DFT results

Within PET-OMat-S (machine-learned potential), FePd₃Ag (space group C2/m) is found to have a Voigt–Reuss–Hill shear modulus of 41.20 GPa, a Hill-averaged Young's modulus of 112.2 GPa, a maximum phonon frequency at Γ (simulation cell) of 244.1 1/cm, an isotropic Poisson ratio (VRH) of 0.362, a longitudinal sound velocity vl (polycrystalline) of 4.254 km s⁻¹ and a transverse acoustic velocity vT in polycrystalline form of 1.980 km s⁻¹.
Within PET-OMat-S (machine-learned potential), Ag₅Al₆ (space group C2/m) is found to have a Voigt–Reuss–Hill shear modulus of 22.88 GPa, a Hill-averaged Young's modulus of 62.98 GPa, an isotropic Poisson ratio (VRH) of 0.376, a longitudinal sound velocity vl (polycrystalline) of 4.288 km s⁻¹, a transverse acoustic velocity vT in polycrystalline form of 1.911 km s⁻¹ and a Debye temperature derived from elastic moduli of 250.2 K.
Within SevenNet-l3i5 (machine-learned potential), ordered CdSiSb₁.₅As₀.₅ (space group C2) is found to have a Voigt–Reuss–Hill shear modulus of 13.87 GPa, a Hill-averaged Young's modulus of 37.58 GPa, a maximum phonon frequency at Γ (simulation cell) of 300.7 1/cm, a formation energy referenced to the I4̄2d phases of CdSiAs₂ and CdSiSb₂ of 18.96 meV/atom, an isotropic Poisson ratio (VRH) of 0.354 and a longitudinal sound velocity vl (polycrystalline) of 3.487 km s⁻¹.
Pb₂CdSnTe₄ (space group P2/m) was studied in DFT-PBEsol, where its Voigt–Reuss–Hill shear modulus equals 21.83 GPa, its Hill-averaged Young's modulus equals 56.79 GPa and its isotropic Poisson ratio (VRH) equals 0.301.
PtPd₃Ni₄ (space group I4/mmm) was studied in EAM (force field), where its Voigt–Reuss–Hill shear modulus equals 53.13 GPa, its Hill-averaged Young's modulus equals 144.3 GPa, its elastic stiffness c11 equals 214.5 GPa, its elastic stiffness c12 equals 141.3 GPa, its elastic stiffness c13 equals 154.1 GPa and its elastic stiffness c33 equals 201.6 GPa.
AgAl₇ (space group R3̄m) was studied in MACE-MPA-0 (machine-learned potential), where its Voigt–Reuss–Hill shear modulus equals 27.70 GPa, its Hill-averaged Young's modulus equals 74.94 GPa, its elastic stiffness c11 equals 121.4 GPa, its elastic stiffness c12 equals 66.01 GPa, its elastic stiffness c13 equals 66.44 GPa and its elastic stiffness c33 equals 122.3 GPa.
Ti6Ga2O (space group Fm-3m) was studied in DFT-PBEsol, where its Voigt–Reuss–Hill shear modulus equals 50.38 GPa, its Hill-averaged Young's modulus equals 135.8 GPa, its elastic stiffness c11 equals 174.3 GPa, its elastic stiffness c12 equals 135.6 GPa, its elastic stiffness c44 equals 93.45 GPa and its isotropic Poisson ratio (VRH) equals 0.348.
Within DFT-PBEsol, CaZn₇O₈ (space group P3m1) is found to have a Voigt–Reuss–Hill shear modulus of 34.30 GPa, a Hill-averaged Young's modulus of 94.74 GPa, an elastic stiffness c11 of 182.8 GPa and an elastic stiffness c12 of 115.7 GPa.
Within SevenNet-l3i5 (machine-learned potential), NaBa₂RuO₆ (space group Fm3̄m) is found to have a Voigt–Reuss–Hill shear modulus of 35.63 GPa, a Hill-averaged Young's modulus of 93.52 GPa, an elastic stiffness c11 of 129.9 GPa, an elastic stiffness c12 of 59.68 GPa, an elastic stiffness c44 of 35.97 GPa and an isotropic Poisson ratio (VRH) of 0.312.
Within MACE-MPA-0 (machine-learned potential), Zr2PdPtGe2 (space group Pmc21) is found to have a Voigt–Reuss–Hill shear modulus of 77.93 GPa, a Hill-averaged Young's modulus of 201.5 GPa, a maximum phonon frequency at Γ (simulation cell) of 232.2 1/cm, a formation energy referenced to the Pnma phases of ZrPtGe and ZrPdGe of -4.462 meV/atom, an isotropic Poisson ratio (VRH) of 0.293 and a longitudinal sound velocity vl (polycrystalline) of 5.150 km s⁻¹.
Within SevenNet-l3i5 (machine-learned potential), ordered Mg₀.₁₂₅Hg₀.₁₂₅Zn₀.₇₅Se₀.₁₂₅S₀.₁₂₅Te₀.₇₅ (space group Cm) is found to have a Voigt–Reuss–Hill shear modulus of 17.85 GPa, a Hill-averaged Young's modulus of 47.27 GPa, a maximum phonon frequency at Γ (simulation cell) of 295.9 1/cm, a formation energy referenced to the Cm phases of Mg₂Zn₆SeSTe₆ and Hg₂Zn₆SeSTe₆ of -0.108 meV/atom, an isotropic Poisson ratio (VRH) of 0.324 and a longitudinal sound velocity vl (polycrystalline) of 3.579 km s⁻¹.
Within SevenNet-0 (machine-learned potential), CoCuAl₂ (space group Fm3̄m) is found to have a Voigt–Reuss–Hill shear modulus of 22.52 GPa, a Hill-averaged Young's modulus of 64.32 GPa, an elastic stiffness c11 of 161.4 GPa, an elastic stiffness c12 of 143.4 GPa, an elastic stiffness c44 of 40.86 GPa and an isotropic Poisson ratio (VRH) of 0.428.
TiTaMo2 (space group P4mm) was studied in PET-OMat-S (machine-learned potential), where its Voigt–Reuss–Hill shear modulus equals 56.91 GPa, its Hill-averaged Young's modulus equals 155.0 GPa, its elastic stiffness c11 equals 298.4 GPa, its elastic stiffness c12 equals 141.0 GPa, its elastic stiffness c13 equals 142.9 GPa and its elastic stiffness c33 equals 241.0 GPa.
Cd2Zn3HgS5Te (space group P1) was studied in PET-OMat-S (machine-learned potential), where its Voigt–Reuss–Hill shear modulus equals 22.54 GPa, its Hill-averaged Young's modulus equals 59.48 GPa, its maximum phonon frequency at Γ (simulation cell) equals 298.5 1/cm, its formation energy referenced to the P3 phases of Cd₂Zn₄S₅Te and Cd₂Hg₄S₅Te equals -3.645 meV/atom, its isotropic Poisson ratio (VRH) equals 0.320 and its longitudinal sound velocity vl (polycrystalline) equals 4.070 km s⁻¹.
Within MACE-MPA-0 (machine-learned potential), Zr6Mn7 (space group R-3m) is found to have a Voigt–Reuss–Hill shear modulus of 24.73 GPa, a Hill-averaged Young's modulus of 68.33 GPa, an elastic stiffness c11 of 128.9 GPa, an elastic stiffness c12 of 85.11 GPa, an elastic stiffness c13 of 72.17 GPa and an elastic stiffness c33 of 149.9 GPa.
rock-salt BaO (space group Fm-3m) was studied in SevenNet-0 (machine-learned potential), where its Voigt–Reuss–Hill shear modulus equals 31.32 GPa, its Hill-averaged Young's modulus equals 81.62 GPa, its elastic stiffness c11 equals 110.9 GPa, its elastic stiffness c12 equals 48.07 GPa, its elastic stiffness c44 equals 31.25 GPa and its isotropic Poisson ratio (VRH) equals 0.303. Measurements on BaO (Fm-3m) find a shear modulus of 36.7 GPa, a C11 of 121 GPa (rocksalt), a C12 of 50.03 GPa (rock salt, 298 K), a C44 of 34 GPa (NaCl structure) and a Poisson's ratio of 0.282 (rock salt, 280 K, adiabatic, Hill average of single-crystal constants, ultrasonic pulse).
Mo₂WPt₁₂ (space group I4/m) was studied in EAM (force field), where its Voigt–Reuss–Hill shear modulus equals 44.98 GPa, its Hill-averaged Young's modulus equals 126.8 GPa, its elastic stiffness c11 equals 285.2 GPa, its elastic stiffness c12 equals 205.5 GPa, its elastic stiffness c13 equals 215.2 GPa and its elastic stiffness c33 equals 267.2 GPa.
ordered InP₀.₇₅Sb₀.₂₅ (space group R3m) was studied in DFT-PBEsol, where its Voigt–Reuss–Hill shear modulus equals 26.35 GPa, its Hill-averaged Young's modulus equals 68.68 GPa, its elastic stiffness c11 equals 97.52 GPa, its elastic stiffness c12 equals 41.66 GPa, its elastic stiffness c13 equals 33.94 GPa and its elastic stiffness c33 equals 109.5 GPa.
Within SevenNet-0 (machine-learned potential), MgYPd₄SnPb (space group C2/m) is found to have a Voigt–Reuss–Hill shear modulus of 15.29 GPa, a Hill-averaged Young's modulus of 43.46 GPa, a maximum phonon frequency at Γ (simulation cell) of 254.1 1/cm, a formation energy referenced to the R3̄m phases of MgYPd₄Sn₂ and MgYPd₄Pb₂ of -3.238 meV/atom, an isotropic Poisson ratio (VRH) of 0.421 and a longitudinal sound velocity vl (polycrystalline) of 3.470 km s⁻¹.
Within EAM (force field), Ta₄Mo (space group R3̄m) is found to have a Voigt–Reuss–Hill shear modulus of 77.66 GPa, a Hill-averaged Young's modulus of 206.6 GPa, an elastic stiffness c11 of 314.7 GPa, an elastic stiffness c12 of 153.7 GPa, an elastic stiffness c13 of 140.0 GPa and an elastic stiffness c33 of 330.7 GPa.
Within PET-OMat-S (machine-learned potential), U₃Ga₅ (space group Cmmm) is found to have a Voigt–Reuss–Hill shear modulus of 52.75 GPa, a Hill-averaged Young's modulus of 130.2 GPa and an isotropic Poisson ratio (VRH) of 0.234.
Within MACE-MPA-0 (machine-learned potential), SrCa5Ir2O12 (space group P1) is found to have a Voigt–Reuss–Hill shear modulus of 35.43 GPa, a Hill-averaged Young's modulus of 94.28 GPa, a maximum phonon frequency at Γ (simulation cell) of 641.1 1/cm, an isotropic Poisson ratio (VRH) of 0.331, a longitudinal sound velocity vl (polycrystalline) of 5.334 km s⁻¹ and a transverse acoustic velocity vT in polycrystalline form of 2.684 km s⁻¹.
TiNbMoAl₂ (space group P1̄) was studied in PET-OMAD-S (machine-learned potential), where its Voigt–Reuss–Hill shear modulus equals 64.42 GPa, its Hill-averaged Young's modulus equals 167.8 GPa, its maximum phonon frequency at Γ (simulation cell) equals 364.8 1/cm, its formation energy referenced to the C2/m phases of Ti₂MoAl₂ and Nb₂MoAl₂ equals -5.426 meV/atom, its isotropic Poisson ratio (VRH) equals 0.302 and its longitudinal sound velocity vl (polycrystalline) equals 6.109 km s⁻¹.
Within PET-OMat-S (machine-learned potential), Hf5NbFe4 (space group P4/mmm) is found to have a Voigt–Reuss–Hill shear modulus of 70.25 GPa, a Hill-averaged Young's modulus of 183.4 GPa, an elastic stiffness c11 of 286.8 GPa, an elastic stiffness c12 of 99.09 GPa, an elastic stiffness c13 of 97.72 GPa and an elastic stiffness c33 of 252.1 GPa.
Within DFT-PBEsol, BaAgAsTe₃ (space group P2₁/m) is found to have a Voigt–Reuss–Hill shear modulus of 17.04 GPa, a Hill-averaged Young's modulus of 43.61 GPa, an isotropic Poisson ratio (VRH) of 0.280, a longitudinal sound velocity vl (polycrystalline) of 2.924 km s⁻¹ and a transverse acoustic velocity vT in polycrystalline form of 1.616 km s⁻¹.
Within PET-OMAD-S (machine-learned potential), CdIn₄As₄Se (space group R3m) is found to have a Voigt–Reuss–Hill shear modulus of 23.56 GPa, a Hill-averaged Young's modulus of 61.59 GPa, an elastic stiffness c11 of 90.57 GPa, an elastic stiffness c12 of 36.91 GPa, an elastic stiffness c13 of 31.80 GPa and an elastic stiffness c33 of 96.64 GPa.
AgZnGaTe₃ (space group Cm) was studied in DFT-PBEsol, where its Voigt–Reuss–Hill shear modulus equals 19.40 GPa, its Hill-averaged Young's modulus equals 51.39 GPa, its isotropic Poisson ratio (VRH) equals 0.324, its longitudinal sound velocity vl (polycrystalline) equals 3.549 km s⁻¹, its transverse acoustic velocity vT in polycrystalline form equals 1.810 km s⁻¹ and its Debye temperature derived from elastic moduli equals 196.0 K.
Ta₂VRu₅ (space group Pbam) was studied in PET-OMat-S (machine-learned potential), where its Voigt–Reuss–Hill shear modulus equals 108.8 GPa, its Hill-averaged Young's modulus equals 285.8 GPa, its isotropic Poisson ratio (VRH) equals 0.313, its longitudinal sound velocity vl (polycrystalline) equals 5.584 km s⁻¹, its transverse acoustic velocity vT in polycrystalline form equals 2.913 km s⁻¹ and its Debye temperature derived from elastic moduli equals 394.7 K.
Cr₃Pt₅ (space group Cmmm) was studied in PET-OMat-S (machine-learned potential), where its Voigt–Reuss–Hill shear modulus equals 85.82 GPa, its Hill-averaged Young's modulus equals 220.9 GPa, its isotropic Poisson ratio (VRH) equals 0.287, its longitudinal sound velocity vl (polycrystalline) equals 4.260 km s⁻¹, its transverse acoustic velocity vT in polycrystalline form equals 2.328 km s⁻¹ and its Debye temperature derived from elastic moduli equals 314.6 K.
Within MACE-MPA-0+D3(BJ) (machine-learned potential), Cs₂MgBr₄ (space group I4/mmm) is found to have a Voigt–Reuss–Hill shear modulus of 8.23 GPa, a Hill-averaged Young's modulus of 21.43 GPa, an elastic stiffness c11 of 33.84 GPa, an elastic stiffness c12 of 9.35 GPa, an elastic stiffness c13 of 10.34 GPa and an elastic stiffness c33 of 34.96 GPa.
Within MACE-MPA-0 (machine-learned potential), Pt₈CuAg (space group P4/m) is found to have a Voigt–Reuss–Hill shear modulus of 58.64 GPa, a Hill-averaged Young's modulus of 161.2 GPa, a maximum phonon frequency at Γ (simulation cell) of 173.6 1/cm, a formation energy referenced to the I4/m phases of Pt₄Cu and Pt₄Ag of -0.114 meV/atom, an isotropic Poisson ratio (VRH) of 0.374 and a longitudinal sound velocity vl (polycrystalline) of 3.953 km s⁻¹.
Cd₃Zn₃TeS₃Se₂ (space group Cm) was studied in PET-OMat-S (machine-learned potential), where its Voigt–Reuss–Hill shear modulus equals 20.68 GPa, its Hill-averaged Young's modulus equals 54.69 GPa, its maximum phonon frequency at Γ (simulation cell) equals 290.8 1/cm, its formation energy referenced to the Cm phases of Cd₃Zn₃S₄Se₂ and Cd₃Zn₃Te₄Se₂ equals 8.594 meV/atom, its isotropic Poisson ratio (VRH) equals 0.322 and its longitudinal sound velocity vl (polycrystalline) equals 4.007 km s⁻¹.